First-principles data

* CoLaN₃ (C2/m): r2SCAN lattice thermal conductivity along a at 300 K by the Boltzmann equation in r2SCAN 4.00 W/(m K), lattice thermal conductivity along b at 300 K by the Boltzmann equation in r2SCAN 2.29 W/(m K), lattice thermal conductivity along c at 300 K by the Boltzmann equation in r2SCAN 2.49 W/(m K), free path beyond which half of the heat is carried at 300 K by the Boltzmann equation in r2SCAN 24.1 nm, mean lattice thermal conductivity with one isotope of each element at 300 K by the Boltzmann equation in r2SCAN 2.93 W/(m K), share of the heat-carrying phonons' scattering that is by four-phonon collisions at 300 K by the Boltzmann equation in r2SCAN 24.0 %
* BiGa₂P (I4̄2d): r2SCAN+rVV10 lattice thermal conductivity along a at 300 K by the Boltzmann equation in r2SCAN 13.10 W/(m K), lattice thermal conductivity along b at 300 K by the Boltzmann equation in r2SCAN 13.10 W/(m K), lattice thermal conductivity along c at 300 K by the Boltzmann equation in r2SCAN 10.78 W/(m K), free path beyond which half of the heat is carried at 300 K by the Boltzmann equation in r2SCAN 238.4 nm, mean lattice thermal conductivity with one isotope of each element at 300 K by the Boltzmann equation in r2SCAN 12.47 W/(m K), share of the heat-carrying phonons' scattering that is by four-phonon collisions at 300 K by the Boltzmann equation in r2SCAN 12.9 %
* AlCuHg₂S₄ (I4̄): r2SCAN+rVV10 lattice thermal conductivity along a at 300 K by the Boltzmann equation in r2SCAN 0.75 W/(m K), lattice thermal conductivity along b at 300 K by the Boltzmann equation in r2SCAN 0.75 W/(m K), lattice thermal conductivity along c at 300 K by the Boltzmann equation in r2SCAN 0.76 W/(m K), free path beyond which half of the heat is carried at 300 K by the Boltzmann equation in r2SCAN 19.2 nm, mean lattice thermal conductivity with one isotope of each element at 300 K by the Boltzmann equation in r2SCAN 0.76 W/(m K), share of the heat-carrying phonons' scattering that is by four-phonon collisions at 300 K by the Boltzmann equation in r2SCAN 41.5 %
* zincblende BePo: r2SCAN+rVV10 lattice thermal conductivity along a at 300 K by the Boltzmann equation in r2SCAN 53.77 W/(m K), lattice thermal conductivity along b at 300 K by the Boltzmann equation in r2SCAN 53.77 W/(m K), lattice thermal conductivity along c at 300 K by the Boltzmann equation in r2SCAN 53.77 W/(m K), free path beyond which half of the heat is carried at 300 K by the Boltzmann equation in r2SCAN 165.9 nm, mean lattice thermal conductivity with one isotope of each element at 300 K by the Boltzmann equation in r2SCAN 53.77 W/(m K), share of the heat-carrying phonons' scattering that is by four-phonon collisions at 300 K by the Boltzmann equation in r2SCAN 13.0 %
* Mg₄O₅Zn (C2/m): r2SCAN lattice thermal conductivity along a at 300 K by the Boltzmann equation in r2SCAN 15.73 W/(m K), lattice thermal conductivity along b at 300 K by the Boltzmann equation in r2SCAN 21.17 W/(m K), lattice thermal conductivity along c at 300 K by the Boltzmann equation in r2SCAN 14.03 W/(m K), free path beyond which half of the heat is carried at 300 K by the Boltzmann equation in r2SCAN 52.4 nm, mean lattice thermal conductivity with one isotope of each element at 300 K by the Boltzmann equation in r2SCAN 16.89 W/(m K), share of the heat-carrying phonons' scattering that is by four-phonon collisions in r2SCAN at 300 K 8.2 %
* Sr3Sc(BO3)3 (R-3): r2SCAN lattice thermal conductivity along a at 300 K by the Boltzmann equation in r2SCAN 1.78 W/(m K), lattice thermal conductivity along b at 300 K by the Boltzmann equation in r2SCAN 1.78 W/(m K), lattice thermal conductivity along c at 300 K by the Boltzmann equation in r2SCAN 2.33 W/(m K), free path beyond which half of the heat is carried at 300 K by the Boltzmann equation in r2SCAN 13.6 nm, mean lattice thermal conductivity with one isotope of each element at 300 K by the Boltzmann equation in r2SCAN 1.98 W/(m K), share of the heat-carrying phonons' scattering that is by four-phonon collisions at 300 K by the Boltzmann equation in r2SCAN 9.0 %
* hexagonal ErInO₃: r2SCAN lattice thermal conductivity along a at 300 K by the Boltzmann equation in r2SCAN 10.36 W/(m K), lattice thermal conductivity along b at 300 K by the Boltzmann equation in r2SCAN 10.36 W/(m K), lattice thermal conductivity along c at 300 K by the Boltzmann equation in r2SCAN 12.62 W/(m K), free path beyond which half of the heat is carried at 300 K by the Boltzmann equation in r2SCAN 136.1 nm, mean lattice thermal conductivity with one isotope of each element at 300 K by the Boltzmann equation in r2SCAN 11.15 W/(m K), share of the heat-carrying phonons' scattering that is by four-phonon collisions at 300 K by the Boltzmann equation in r2SCAN 3.9 %
* GaMg₂O₆Sb (R3): r2SCAN lattice thermal conductivity along a at 300 K by the Boltzmann equation in r2SCAN 11.88 W/(m K), lattice thermal conductivity along b at 300 K by the Boltzmann equation in r2SCAN 11.88 W/(m K), lattice thermal conductivity along c at 300 K by the Boltzmann equation in r2SCAN 13.64 W/(m K), free path beyond which half of the heat is carried at 300 K by the Boltzmann equation in r2SCAN 71.7 nm, mean lattice thermal conductivity with one isotope of each element at 300 K by the Boltzmann equation in r2SCAN 12.57 W/(m K), share of the heat-carrying phonons' scattering that is by four-phonon collisions at 300 K by the Boltzmann equation in r2SCAN 3.9 %
* Cu₂GeHgSe₂Te₂ (C2): r2SCAN+rVV10 (remark: without scattering by electrons) lattice thermal conductivity along a at 300 K by the Boltzmann equation in r2SCAN 1.77 W/(m K), lattice thermal conductivity along b at 300 K by the Boltzmann equation in r2SCAN 1.93 W/(m K), lattice thermal conductivity along c at 300 K by the Boltzmann equation in r2SCAN 1.90 W/(m K), mean lattice thermal conductivity with one isotope of each element at 300 K by the Boltzmann equation in r2SCAN 1.82 W/(m K), lattice thermal conductivity in its best direction at 300 K by the Boltzmann equation in r2SCAN 1.95 W/(m K)
* CrHo₃O₆ (R3̄): r2SCAN (remark: without scattering by spins) lattice thermal conductivity along a at 300 K by the Boltzmann equation in r2SCAN 13.81 W/(m K), lattice thermal conductivity along b at 300 K by the Boltzmann equation in r2SCAN 13.81 W/(m K), lattice thermal conductivity along c at 300 K by the Boltzmann equation in r2SCAN 11.12 W/(m K), mean lattice thermal conductivity with one isotope of each element at 300 K by the Boltzmann equation in r2SCAN 12.92 W/(m K), lattice thermal conductivity in its best direction at 300 K by the Boltzmann equation in r2SCAN 13.81 W/(m K)
* Mg5CdS6 (C2/m): r2SCAN lattice thermal conductivity along a at 300 K by the Boltzmann equation in r2SCAN 4.46 W/(m K), lattice thermal conductivity along b at 300 K by the Boltzmann equation in r2SCAN 4.31 W/(m K), lattice thermal conductivity along c at 300 K by the Boltzmann equation in r2SCAN 4.69 W/(m K), free path beyond which half of the heat is carried at 300 K by the Boltzmann equation in r2SCAN 22.5 nm, mean lattice thermal conductivity with one isotope of each element at 300 K by the Boltzmann equation in r2SCAN 4.48 W/(m K), share of the heat-carrying phonons' scattering that is by four-phonon collisions at 300 K by the Boltzmann equation in r2SCAN 12.5 %
* CdHgTe₂ (R3m): r2SCAN+rVV10 lattice thermal conductivity along a at 300 K by the Boltzmann equation in r2SCAN 1.14 W/(m K), lattice thermal conductivity along b at 300 K by the Boltzmann equation in r2SCAN 1.14 W/(m K), lattice thermal conductivity along c at 300 K by the Boltzmann equation in r2SCAN 0.94 W/(m K), free path beyond which half of the heat is carried at 300 K by the Boltzmann equation in r2SCAN 13.1 nm, mean lattice thermal conductivity with one isotope of each element at 300 K by the Boltzmann equation in r2SCAN 1.08 W/(m K), share of the heat-carrying phonons' scattering that is by four-phonon collisions at 300 K by the Boltzmann equation in r2SCAN 46.0 %
* Rb2HgSnTe4 (I-42m): r2SCAN lattice thermal conductivity along a at 300 K by the Boltzmann equation in r2SCAN 0.39 W/(m K), lattice thermal conductivity along b at 300 K by the Boltzmann equation in r2SCAN 0.39 W/(m K), lattice thermal conductivity along c at 300 K by the Boltzmann equation in r2SCAN 0.83 W/(m K), free path beyond which half of the heat is carried at 300 K by the Boltzmann equation in r2SCAN 12.9 nm, mean lattice thermal conductivity with one isotope of each element at 300 K by the Boltzmann equation in r2SCAN 0.54 W/(m K), share of the heat-carrying phonons' scattering that is by four-phonon collisions at 300 K by the Boltzmann equation in r2SCAN 13.1 %
* Mg2Al3CrS8 (R-3m): r2SCAN (remark: without scattering by spins) lattice thermal conductivity along a at 300 K by the Boltzmann equation in r2SCAN 11.52 W/(m K), lattice thermal conductivity along b at 300 K by the Boltzmann equation in r2SCAN 11.52 W/(m K), lattice thermal conductivity along c at 300 K by the Boltzmann equation in r2SCAN 13.77 W/(m K), mean lattice thermal conductivity with one isotope of each element at 300 K by the Boltzmann equation in r2SCAN 12.39 W/(m K), lattice thermal conductivity in its best direction at 300 K by the Boltzmann equation in r2SCAN 13.77 W/(m K)
* MgTe (F-43m): r2SCAN lattice thermal conductivity along a at 300 K by the Boltzmann equation in r2SCAN 18.13 W/(m K), lattice thermal conductivity along b at 300 K by the Boltzmann equation in r2SCAN 18.13 W/(m K), lattice thermal conductivity along c at 300 K by the Boltzmann equation in r2SCAN 18.13 W/(m K), free path beyond which half of the heat is carried at 300 K by the Boltzmann equation in r2SCAN 122.3 nm, mean lattice thermal conductivity with one isotope of each element at 300 K by the Boltzmann equation in r2SCAN 19.22 W/(m K), share of the heat-carrying phonons' scattering that is by four-phonon collisions at 300 K by the Boltzmann equation in r2SCAN 18.8 %
* BiInS₃ (P2₁/m): r2SCAN+rVV10 lattice thermal conductivity along a at 300 K by the Boltzmann equation in r2SCAN 1.33 W/(m K), lattice thermal conductivity along b at 300 K by the Boltzmann equation in r2SCAN 2.37 W/(m K), lattice thermal conductivity along c at 300 K by the Boltzmann equation in r2SCAN 1.54 W/(m K), free path beyond which half of the heat is carried at 300 K by the Boltzmann equation in r2SCAN 24.0 nm, mean lattice thermal conductivity with one isotope of each element at 300 K by the Boltzmann equation in r2SCAN 1.74 W/(m K), share of the heat-carrying phonons' scattering that is by four-phonon collisions at 300 K by the Boltzmann equation in r2SCAN 8.9 %
* MgTe₃Zn₂ (Cc): r2SCAN+rVV10 lattice thermal conductivity along a at 300 K by the Boltzmann equation in r2SCAN 12.14 W/(m K), lattice thermal conductivity along b at 300 K by the Boltzmann equation in r2SCAN 11.35 W/(m K), lattice thermal conductivity along c at 300 K by the Boltzmann equation in r2SCAN 12.58 W/(m K), free path beyond which half of the heat is carried at 300 K by the Boltzmann equation in r2SCAN 382.1 nm, mean lattice thermal conductivity with one isotope of each element at 300 K by the Boltzmann equation in r2SCAN 12.28 W/(m K), share of the heat-carrying phonons' scattering that is by four-phonon collisions at 300 K by the Boltzmann equation in r2SCAN 21.5 %
* AsLiO₆Te (P3̄1c): r2SCAN lattice thermal conductivity along a at 300 K by the Boltzmann equation in r2SCAN 11.54 W/(m K), lattice thermal conductivity along b at 300 K by the Boltzmann equation in r2SCAN 11.54 W/(m K), lattice thermal conductivity along c at 300 K by the Boltzmann equation in r2SCAN 1.89 W/(m K), free path beyond which half of the heat is carried at 300 K by the Boltzmann equation in r2SCAN 41.3 nm, mean lattice thermal conductivity with one isotope of each element at 300 K by the Boltzmann equation in r2SCAN 8.39 W/(m K), share of the heat-carrying phonons' scattering that is by four-phonon collisions at 300 K by the Boltzmann equation in r2SCAN 17.2 %
* EuO₆SbSr₂ (P2₁/c): r2SCAN (remark: without scattering by spins) lattice thermal conductivity along a at 300 K by the Boltzmann equation in r2SCAN 3.14 W/(m K), lattice thermal conductivity along b at 300 K by the Boltzmann equation in r2SCAN 3.00 W/(m K), lattice thermal conductivity along c at 300 K by the Boltzmann equation in r2SCAN 3.16 W/(m K), mean lattice thermal conductivity with one isotope of each element at 300 K by the Boltzmann equation in r2SCAN 3.09 W/(m K), lattice thermal conductivity in its best direction at 300 K by the Boltzmann equation in r2SCAN 3.17 W/(m K)
* BiO₂ (C2/c): r2SCAN lattice thermal conductivity along a at 300 K by the Boltzmann equation in r2SCAN 5.18 W/(m K), lattice thermal conductivity along b at 300 K by the Boltzmann equation in r2SCAN 4.14 W/(m K), lattice thermal conductivity along c at 300 K by the Boltzmann equation in r2SCAN 5.50 W/(m K), free path beyond which half of the heat is carried at 300 K by the Boltzmann equation in r2SCAN 19.2 nm, mean lattice thermal conductivity with one isotope of each element at 300 K by the Boltzmann equation in r2SCAN 4.65 W/(m K), share of the heat-carrying phonons' scattering that is by four-phonon collisions at 300 K by the Boltzmann equation in r2SCAN 9.3 %
* Al₂SSi (I4̄2d): r2SCAN lattice thermal conductivity along a at 300 K by the Boltzmann equation in r2SCAN 24.13 W/(m K), lattice thermal conductivity along b at 300 K by the Boltzmann equation in r2SCAN 24.13 W/(m K), lattice thermal conductivity along c at 300 K by the Boltzmann equation in r2SCAN 23.68 W/(m K), free path beyond which half of the heat is carried at 300 K by the Boltzmann equation in r2SCAN 110.3 nm, mean lattice thermal conductivity with one isotope of each element at 300 K by the Boltzmann equation in r2SCAN 24.15 W/(m K), share of the heat-carrying phonons' scattering that is by four-phonon collisions at 300 K by the Boltzmann equation in r2SCAN 7.8 %
* Ga₂O₇Si₂ (P2₁/c): r2SCAN lattice thermal conductivity along a at 300 K by the Boltzmann equation in r2SCAN 10.73 W/(m K), lattice thermal conductivity along b at 300 K by the Boltzmann equation in r2SCAN 10.48 W/(m K), lattice thermal conductivity along c at 300 K by the Boltzmann equation in r2SCAN 8.99 W/(m K), free path beyond which half of the heat is carried at 300 K by the Boltzmann equation in r2SCAN 77.7 nm, mean lattice thermal conductivity with one isotope of each element at 300 K by the Boltzmann equation in r2SCAN 10.28 W/(m K), share of the heat-carrying phonons' scattering that is by four-phonon collisions at 300 K by the Boltzmann equation in r2SCAN 6.0 %
* Ce3Pt3Sb4 (I-43d): r2SCAN+rVV10 lattice thermal conductivity along a at 300 K by the Boltzmann equation in r2SCAN 2.51 W/(m K), lattice thermal conductivity along b at 300 K by the Boltzmann equation in r2SCAN 2.51 W/(m K), lattice thermal conductivity along c at 300 K by the Boltzmann equation in r2SCAN 2.51 W/(m K), free path beyond which half of the heat is carried at 300 K by the Boltzmann equation in r2SCAN 56.2 nm, mean lattice thermal conductivity with one isotope of each element at 300 K by the Boltzmann equation in r2SCAN 2.61 W/(m K), share of the heat-carrying phonons' scattering that is by four-phonon collisions at 300 K by the Boltzmann equation in r2SCAN 4.0 %
* SrCu2GeSe4 (Ama2): r2SCAN lattice thermal conductivity along a at 300 K by the Boltzmann equation in r2SCAN 1.44 W/(m K), lattice thermal conductivity along b at 300 K by the Boltzmann equation in r2SCAN 1.00 W/(m K), lattice thermal conductivity along c at 300 K by the Boltzmann equation in r2SCAN 1.49 W/(m K), free path beyond which half of the heat is carried at 300 K by the Boltzmann equation in r2SCAN 30.8 nm, mean lattice thermal conductivity with one isotope of each element at 300 K by the Boltzmann equation in r2SCAN 1.32 W/(m K), share of the heat-carrying phonons' scattering that is by four-phonon collisions at 300 K by the Boltzmann equation in r2SCAN 6.8 %
* In2Si2O7 (C2/m): r2SCAN lattice thermal conductivity along a at 300 K by the Boltzmann equation in r2SCAN 9.09 W/(m K), lattice thermal conductivity along b at 300 K by the Boltzmann equation in r2SCAN 8.17 W/(m K), lattice thermal conductivity along c at 300 K by the Boltzmann equation in r2SCAN 10.61 W/(m K), free path beyond which half of the heat is carried at 300 K by the Boltzmann equation in r2SCAN 57.7 nm, mean lattice thermal conductivity with one isotope of each element at 300 K by the Boltzmann equation in r2SCAN 9.38 W/(m K), share of the heat-carrying phonons' scattering that is by four-phonon collisions at 300 K by the Boltzmann equation in r2SCAN 11.1 %
* CaIn₁₀O₁₆ (R3m): r2SCAN lattice thermal conductivity along a at 300 K by the Boltzmann equation in r2SCAN 5.86 W/(m K), lattice thermal conductivity along b at 300 K by the Boltzmann equation in r2SCAN 5.86 W/(m K), lattice thermal conductivity along c at 300 K by the Boltzmann equation in r2SCAN 5.32 W/(m K), free path beyond which half of the heat is carried at 300 K by the Boltzmann equation in r2SCAN 55.2 nm, mean lattice thermal conductivity with one isotope of each element at 300 K by the Boltzmann equation in r2SCAN 5.68 W/(m K), share of the heat-carrying phonons' scattering that is by four-phonon collisions at 300 K by the Boltzmann equation in r2SCAN 4.9 %
* Al₂CaSe₄ (Cccm): r2SCAN+rVV10 lattice thermal conductivity along a at 300 K by the Boltzmann equation in r2SCAN 3.96 W/(m K), lattice thermal conductivity along b at 300 K by the Boltzmann equation in r2SCAN 1.51 W/(m K), lattice thermal conductivity along c at 300 K by the Boltzmann equation in r2SCAN 1.56 W/(m K), free path beyond which half of the heat is carried at 300 K by the Boltzmann equation in r2SCAN 15.6 nm, mean lattice thermal conductivity with one isotope of each element at 300 K by the Boltzmann equation in r2SCAN 2.37 W/(m K), share of the heat-carrying phonons' scattering that is by four-phonon collisions at 300 K by the Boltzmann equation in r2SCAN 9.9 %
* LaMnO₆SbSr (Pc): r2SCAN (remark: without scattering by spins) lattice thermal conductivity along a at 300 K by the Boltzmann equation in r2SCAN 3.42 W/(m K), lattice thermal conductivity along b at 300 K by the Boltzmann equation in r2SCAN 2.87 W/(m K), lattice thermal conductivity along c at 300 K by the Boltzmann equation in r2SCAN 3.37 W/(m K), mean lattice thermal conductivity with one isotope of each element at 300 K by the Boltzmann equation in r2SCAN 3.30 W/(m K), lattice thermal conductivity in its best direction at 300 K by the Boltzmann equation in r2SCAN 3.71 W/(m K)
* BaCl₆Mg₂ (P3̄1m): r2SCAN lattice thermal conductivity along a at 300 K by the Boltzmann equation in r2SCAN 1.33 W/(m K), lattice thermal conductivity along b at 300 K by the Boltzmann equation in r2SCAN 1.33 W/(m K), lattice thermal conductivity along c at 300 K by the Boltzmann equation in r2SCAN 0.86 W/(m K), free path beyond which half of the heat is carried at 300 K by the Boltzmann equation in r2SCAN 7.8 nm, mean lattice thermal conductivity with one isotope of each element at 300 K by the Boltzmann equation in r2SCAN 1.18 W/(m K), share of the heat-carrying phonons' scattering that is by four-phonon collisions at 300 K by the Boltzmann equation in r2SCAN 13.3 %
* AlInTe₃ (Cc): r2SCAN lattice thermal conductivity along a at 300 K by the Boltzmann equation in r2SCAN 2.60 W/(m K), lattice thermal conductivity along b at 300 K by the Boltzmann equation in r2SCAN 1.91 W/(m K), lattice thermal conductivity along c at 300 K by the Boltzmann equation in r2SCAN 3.01 W/(m K), free path beyond which half of the heat is carried at 300 K by the Boltzmann equation in r2SCAN 74.4 nm, mean lattice thermal conductivity with one isotope of each element at 300 K by the Boltzmann equation in r2SCAN 2.48 W/(m K), share of the heat-carrying phonons' scattering that is by four-phonon collisions at 300 K by the Boltzmann equation in r2SCAN 11.6 %
* AlGaP₂ (P4̄m2): r2SCAN lattice thermal conductivity along a at 300 K by the Boltzmann equation in r2SCAN 57.20 W/(m K), lattice thermal conductivity along b at 300 K by the Boltzmann equation in r2SCAN 57.20 W/(m K), lattice thermal conductivity along c at 300 K by the Boltzmann equation in r2SCAN 43.28 W/(m K), free path beyond which half of the heat is carried at 300 K by the Boltzmann equation in r2SCAN 322.3 nm, mean lattice thermal conductivity with one isotope of each element at 300 K by the Boltzmann equation in r2SCAN 54.04 W/(m K), share of the heat-carrying phonons' scattering that is by four-phonon collisions at 300 K by the Boltzmann equation in r2SCAN 5.7 %
* Ca₂O₃Zn (Cmc2₁): r2SCAN lattice thermal conductivity along a at 300 K by the Boltzmann equation in r2SCAN 7.70 W/(m K), lattice thermal conductivity along b at 300 K by the Boltzmann equation in r2SCAN 8.77 W/(m K), lattice thermal conductivity along c at 300 K by the Boltzmann equation in r2SCAN 17.52 W/(m K), free path beyond which half of the heat is carried at 300 K by the Boltzmann equation in r2SCAN 35.6 nm, mean lattice thermal conductivity with one isotope of each element at 300 K by the Boltzmann equation in r2SCAN 11.52 W/(m K), share of the heat-carrying phonons' scattering that is by four-phonon collisions at 300 K by the Boltzmann equation in r2SCAN 6.1 %